Formula	Symmetry	System	Functional	Substitution energy E_sub [eV]
BP	#44	germanium dopant on a phosphorus site (Ge_P), biaxial ε∥ = -1.2% on (110), doping level 1/16	PET-OMAD-S (machine-learned potential)	1.8